DFT results

AlH(CH3)I* dissociation to Al(CH3)I* + H* on the Al3Sc(111) surface exposing both Al and Sc
functional: r2SCAN+rVV10//rev-vdW-DF2
remark: the same calculation in rev-vdW-DF2 missed its lab check
activation energy from the adsorbed reactant: 0.02 eV
apparent activation energy relative to the gas-phase reactant: -2.05 eV

reaction Ru(EtCp)(dmpd)* → Ru(cyclo[C(CHCH3)CHCHCHCH])(dmpd)* + H* on Ru(0001) precovered with 1.3 dmpd per nm², 1.59 nm² cell, dmpd: 2,4-dimethylpentadienyl
functional: rev-vdW-DF2
remark: this method missed its lab check on clean surfaces' barriers
activation energy from the adsorbed reactant: 0.53 eV

the reaction CH2CH* → CH2C* + H* on Ir(111)
functional: RPBE//rev-vdW-DF2
activation energy from the adsorbed reactant: 0.19 eV

loss of one Cl atom from adsorbed CH3Cl to the surface, forming CH3* and Cl*, on Al-terminated RuAl(100)
functional: r2SCAN+rVV10//rev-vdW-DF2
remark: the same calculation in rev-vdW-DF2 missed its lab check
activation energy from the adsorbed reactant: 0.35 eV
apparent activation energy relative to the gas-phase reactant: -0.05 eV

reaction Ti(cyclo[CCHCHCHCH])Cl3* → TiCl3* + cyclo[CCHCHCHCH]* on Al-terminated γ-TiAl(110)
functional: optB88-vdW//rev-vdW-DF2
remark: the same calculation in rev-vdW-DF2 missed its lab check
activation energy from the adsorbed reactant: 0.56 eV

cyclo[CCCH2CH2CHCHCH2CH]* → cyclo[CCCH2CH2CCHCH2CH]* + H* on Rh(211)
functional: r2SCAN+rVV10//rev-vdW-DF2
remark: the same calculation in rev-vdW-DF2 missed its lab check; the slab's lower magnetic state isn't used
activation energy from the adsorbed reactant: 0.78 eV

process Mo(NH2)I(a) → Mo(HI)(NH)(a) on a β-Mo2N(001) slab terminated by Mo/N
functional: rev-vdW-DF2
remark: this method missed its lab check; the program warned about an electronic state; a lower path, on which other bonds change too, may exist; the barrier may be too low, as DFT didn't follow the whole path
activation energy from the adsorbed reactant: 3.27 eV

the reaction W(CO)5* → W(CO)4* + CO* on Si-terminated tetragonal WSi2(112)
functional: optB88-vdW//rev-vdW-DF2
remark: the same calculation in rev-vdW-DF2 missed its lab check
activation energy from the adsorbed reactant: 0.68 eV

elementary step CHCHO* + * → HCO* + CH* on Mo(321)
functional: RPBE//rev-vdW-DF2
activation energy from the adsorbed reactant: 0.93 eV

the reaction cyclo[CCCH2CHCCCHCH]* → cyclo[CCCHCHCCCHCH]* + H* on Al/Ir-terminated IrAl(110)
functional: optB88-vdW//rev-vdW-DF2
remark: the same calculation in rev-vdW-DF2 missed its lab check
activation energy from the adsorbed reactant: 1.25 eV

the reaction CH3CC* → CH2CC* + H* on Ru/Si-terminated CsCl-type RuSi(110)
functional: optB88-vdW//rev-vdW-DF2
remark: the same calculation in rev-vdW-DF2 missed its lab check
activation energy from the adsorbed reactant: 1.31 eV

the reaction Ti(NH)Cl3* → TiNCl3* + H* on N/Ti-terminated TiN(100)
functional: RPBE//rev-vdW-DF2
activation energy from the adsorbed reactant: 1.63 eV

F loss from SiFCH3* to give SiCH3* and F* on the Si-terminated (10-11) facet of hexagonal-phase MoSi2
functional: RPBE//rev-vdW-DF2
activation energy from the adsorbed reactant: 0.44 eV

the reaction Ni(CH2CHCH2)* → Ni(CH2CHCH)* + H* on Ni/Si-terminated NiSi(111)
functional: optB88-vdW//rev-vdW-DF2
remark: the same calculation in rev-vdW-DF2 missed its lab check; the barrier may be too low, as DFT didn't follow the whole path
activation energy from the adsorbed reactant: 1.30 eV

elementary step Ta(CH2)(CH3)2Cl2(ad) → Ta(CH3)2Cl2(ad) + CH2(ad) on ε-TaN(10-11) terminated by N atoms
functional: rev-vdW-DF2
remark: this method missed its lab check
activation energy from the adsorbed reactant: 0.57 eV

the reaction Hf(N(CH3)2)4* → Hf(N(CH3)2)3* + N(CH3)2* on Hf/N-terminated HfN(100)
functional: r2SCAN+rVV10//rev-vdW-DF2
remark: the same calculation in rev-vdW-DF2 missed its lab check; the program warned about an electronic state
activation energy from the adsorbed reactant: 0.58 eV
apparent activation energy relative to the gas-phase reactant: -3.24 eV